DFT results

Calculations on a dilute Cu solute in Nb4Al4Si7C14 (space group P3m1) with r²SCAN yield a solution energy of Cu of 2.11 eV, a heat of solution of copper at its solubility limit of 2.27 eV and a change in supercell volume due to one Cu atom of -0.8 Å3.